DFT results

Compound	Symmetry	Method	Result
BeCs2GeSe4	Fddd	r²SCAN+rVV10	nearest-neighbour bond length d(Be–Se) 2.28 Å; nearest-neighbour bond length d(Ge–Se) 2.35 Å; nearest-neighbour bond length d(Cs–Se) 3.67 Å
ZrIrPdGa	F-43m	r2SCAN	C_abs/V of a small sphere in water (400–700 nm) 12 μm²/μm³; C_abs/V of a small sphere in water (700–1350 nm) 8.3 μm²/μm³
Bi2CdSrK2	Pmc21	r²SCAN+rVV10	V/N 34.9 Å^3/atom
SbAs3	Pmm2	HSE06	calculated electronic band gap 0.00 eV
RuMoP	P-62m	r2SCAN	Drude plasma frequency 2.18 eV; rms band velocity at the Fermi level 2.05 ×10⁵ m/s; ρ0λ product 23.3 ×10⁻¹⁶ Ω m²; minimum unscreened plasma frequency 1.93 eV; highest plasma frequency ωp in any direction 2.29 eV; best-axis ρλ 21.7 ×10⁻¹⁶ Ω m²
Au2Cu3Pd3	Pmmm	r2SCAN	real part of the dielectric constant at a wavelength of 633 nm -8.9; Im(ε) at 633 nm 16
FrHg3F9	P6/mmm	r2SCAN	spectral extent of optical hyperbolicity 0.47 eV; absorptive part ε2 of the interband dielectric function averaged from 800 to 2500 nm 2.3
PMW	Fm-3m	r2SCAN	highest NQR transition frequency for O 0.093 MHz